## (110)-oriented MgAgBi surface (space group F-43m), 7.0 Å slab
r2SCAN results
surface energy: 0.57 J/m²

## PbCdSnTe3 (space group P1), neutral point defect Vac_{Cd} (site 1 of 2), 36-atom simulation cell
BEEF-vdW results
computed gap between filled and empty levels: 0.000 eV

## Ir8In (space group I4/mmm)
r2SCAN results
lattice constant a: 8.271 Å
lattice constant c: 3.898 Å
density: 20.58 g/cm³
mean distance to the nearest neighbour: 2.672 Å
shortest distance between two atoms: 2.627 Å

## Zr4InGe (space group P4/mcc), neutral point defect In_{Zr}, 24-atom simulation cell
r2SCAN results
density of states within about 0.4 eV of the Fermi level: 0.736 states/eV per atom

## GaB5P6 (space group P3m1), point defect O_{P} (site 2 of 6), doped with 5.56% oxygen
HISS results
density of states within about 0.4 eV of the Fermi level: 0.026 states/eV per atom

## Y2LuAlO6 (space group R-3), point defect Hf_{Y}, 1-in-8 replacement
PBEsol results
net spin moment of the cell: 1 μB
largest spin moment on one atom: 0.135 μB

## Pd3Ag2Sn (space group C2/m), point defect Cd_{Pd} (next to 6 Ag, 4 Pd and 2 Sn), 1-in-18 replacement
r2SCAN results
density of states within about 0.4 eV of the Fermi level: 0.296 states/eV per atom

## YPd2Sb, thin (11-20)-oriented layer, ≈11-Å-thick layer with the outermost Pd substituted by Au, indices in the ordered crystal's lattice basis
SG4 results
work function: 4.29 eV